First-principles data

compound & symmetry & system & method & remark & result \\
\hline
Co2 Fe3 Zr1 & Imm2, no. 44 & - & HSE06 hybrid DFT & doubtful: the cell and its end members may not have kept one structure & energy of mixing from ZrCo5 and ZrFe5 in the F-43m structure -105.7 meV/atom \\
ditantalum silicide & I4/mcm, no. 140 & +2.4% strain along [100], no Poisson relaxation & OFR2 & - & density of states within about 0.2 eV of the Fermi level 0.547 states/eV per atom; energy relative to the unstrained cell 9.292 meV/atom; uniaxial stress, positive in tension 7.998 GPa \\
Br2 H4 O2 Sr1 & C2/m, no. 12 & - & GGA-PBEsol & doubtful & hole mass (harmonic mean over directions) 1.888 m_e \\
bismuth scandium oxide & R3c, no. 161 & - & r2SCAN meta-GGA & - & shear modulus (Hill average) 44.50 GPa; Young's modulus (Hill average) 115.4 GPa; elastic constant C11 193.4 GPa; elastic constant C12 98.89 GPa; elastic constant C13 41.99 GPa; elastic constant C33 134.2 GPa \\